DFT results

compound; symmetry; case; functional; remark; result
SnGe3Se3Te; Amm2; +1% biaxial strain in the (100) plane; r2SCAN0; -; "optical absorption threshold at 10 per micron 1.490 eV; power reflection coefficient at 589 nm 61.33 %; RI at 589 nm 6.873; Im(ñ) at 589 nm 3.019; RI at 193 nm 1.030; Im(ñ) at 193 nm 2.112"
K2Na3Br5; C2/m; -; GGA-PBEsol; -; ΔEf -1.7 eV/atom
tetragonal perovskite KNbO3; -; +1.8% shear strain between [110] and [001]; GGA-PBEsol; doubtful; direction-averaged hole mass mh (harmonic mean) 1.474 m_0
Ca-Sn-Bi compound CaSn2Bi2; R-3m; -1% biaxial strain in the (10-10) plane; HSE06 hybrid DFT; -; "density of electronic states g(E) within roughly 0.2 eV on either side of the Fermi level 0.058 states/eV per atom; ΔE vs. the undeformed cell 1.345 meV atom⁻¹; mean in-plane normal stress in the tension-positive convention -0.681 GPa"
NbPt4SSe9; P3m1; -; r2SCAN+rVV10; -; "density 8.247 g/cm^3; average nearest-neighbor distance 2.517 Å; unit cell dimension a 3.673 Å; c-axis lattice parameter 27.85 Å; ⟨d⟩ from the Nb site to its 6 NNs 2.589 Å"
H4PbNCl3; R3; -; rev-vdW-DF2; -; ΔEf -0.8 eV/atom
Sc-Ni-Al compound Sc3Ni2Al; P4/mmm; -; HSE06 hybrid DFT; doubtful; "elastic modulus C11 183.5 GPa; elastic modulus C12 51.96 GPa"
La4NiO8 (lanthanum nickel oxide); Cmmm; +3% shear strain between [010] and [001]; GGA-PBEsol; -; "ΔE vs. the undeformed cell -1.691 meV atom⁻¹; shear stress component 2.161 GPa"
HfNbSe3Te; P3m1; -; rVV10; -; B0 37 GPa
YAg5; C2/m; -; TM; doubtful: it includes the strain energy of another functional's geometry; ΔEf -0.1 eV/atom
RuPtP (ruthenium platinum phosphide); F-43m; +1% biaxial strain in the (110) plane, other dimensions held; PET-OMAD-S (machine-learned potential); -; "ΔE vs. the undeformed cell 4.708 meV atom⁻¹; mean in-plane normal stress in the tension-positive convention 5.123 GPa"
Ti3Pt2NiSi3 (titanium platinum nickel silicide); Cm; -; vdW-DF2; doubtful: it includes the strain energy of another functional's geometry; total energy with respect to the Imm2-ordered phase 1.792 meV atom⁻¹
MgScAu4Zn2; R-3m; R-3m order with 50% unlike pairs; v2-sregTM; -; computed energy band gap 0.0 eV
Mn2CuC; R-3m; -; r2SCAN meta-GGA; -; computed energy band gap 0.0 eV
Ti3InN (titanium indium nitride); Pm-3m; +2% biaxial strain in the (001) plane, other dimensions held; SOGGA; -; computed energy band gap 0.0 eV
Hf4ZrS9Te; P3m1; +1% biaxial strain in the (0001) plane; optB88-vdW; -; computed energy band gap 0.0 eV
Sr2CoGe (strontium cobalt germanide); R3m; +2% uniaxial strain along [0001]; PBEsol+SOC; doubtful; average vF 2.563 10⁵ m/s
Ta5Sb (tantalum antimonide); Cmmm; -; MS-B86bl; -; ΔEf -0.1 eV/atom
TiB2; R-3m; -; GGA-PBEsol; -; density of electronic states g(E) within roughly 0.2 eV on either side of the Fermi level 0.389 states/eV per atom
Sn3O4; P21/c; -1.5% uniaxial strain along [001]; rev-vdW-DF2; -; computed lowest direct band-gap energy E_dir 2.332 eV
Ni-Au-Al compound Ni7AuAl4; Pm; -; GGA-PBEsol; -; ΔEf -0.5 eV/atom
Nb5C4N; R-3m; at 5 GPa; GGA-PBEsol; -; cell volume per atom 11 A^3/atom
Cu-In-Bi compound Cu2In3Bi; Fmm2; -; HSE06 hybrid DFT; -; density of electronic states g(E) within roughly 0.2 eV on either side of the Fermi level 0.352 states/eV per atom
CrSnO2; P63/mmc; spins parallel; AM05; -; cell volume per atom 13 A^3/atom
KAuC2N2; R-3m; -; GGA-PBEsol; -; static dielectric constant 4
Sr2RuS4 (strontium ruthenium sulfide); I4/mmm; at 4 GPa; SCAN+rVV10; -; computed energy band gap 0.0 eV
C6H16Al2Cl4N2; P-1; +1% uniaxial strain along [010], other dimensions held; HSE06+D3; -; computed energy band gap 7.0 eV
Hg4ZnS4Se; R3m; -; SevenNet-0 (machine-learned potential); without LO-TO splitting; highest-frequency Γ mode without LO–TO splitting 278 cm-1
Fe-Pd-Ni compound Fe3Pd3Ni2; Pmmm; -; EAM (force field); -; minimum optical phonon frequency ω_min at the Γ point (imaginary modes negative) 104.8 cm-1
Au6Sn2Bi3Sb; Amm2; -; GGA-PBEsol; -; density of electronic states g(E) within roughly 0.4 eV on either side of the Fermi level 0.441 states/eV per atom
Nb-V-Mo compound Nb2V3Mo; R-3m; -; OFR2; -; density of electronic states g(E) within roughly 0.2 eV on either side of the Fermi level 0.793 states/eV per atom
LaY2Sc3O9; Cm; on the lattice of LaY2Lu3O9; mBJ; doubtful; direction-averaged hole mass mh (harmonic mean) 4.726 m_0